According to r2SCAN meta-GGA, double perovskite LiLa₂OsO₆ has an electron effective mass of 3.10 m_0.
At the r2SCAN+U level, CoTa₂O₆ (P321, no. 150) shows an electron effective mass of 3.40 m_0.
At the r2SCAN meta-GGA level, Ba3Gd2IrO9 (P-3m1) shows an electron effective mass of 1.00 m_0.
According to r2SCAN+rVV10, Sr2TeS (P63/mmc) has an electron effective mass of 0.48 m_0.
At the r2SCAN meta-GGA level, Ca₃MnN₃ (Cmcm, no. 63) shows an electron effective mass of 1.10 m_0.
At the r2SCAN+U level, LiTlCo2F8 (Cmmm) shows an electron effective mass of 0.76 m_0.
At the r2SCAN+U level, Ti₂VO₃(PO₄) (P1, no. 1) shows an electron effective mass of 6.90 m_0.
At the r2SCAN+rVV10 level, C₁₀H₁₉N₂O₅P (P1̄, no. 2) shows an electron effective mass of 43.00 m_0.
At the r2SCAN meta-GGA level, orthorhombic KClO₄ shows an electron effective mass of 0.61 m_0.
According to r2SCAN meta-GGA, RbTaTeO6 (Imma) has an electron effective mass of 0.68 m_0.
At the r2SCAN meta-GGA level, LTA-type zeolite SiO₂ shows an electron effective mass of 0.79 m_0. When SiO2 (amorphous) is measured, the electron mass is 0.5 m_e (film, tunnelling effective mass, thermally grown thin oxide, Fowler-Nordheim tunnelling).
According to r2SCAN meta-GGA, Na₃In₃OsO₈ (R3̄m, no. 166) has an electron effective mass of 7.20 m_0.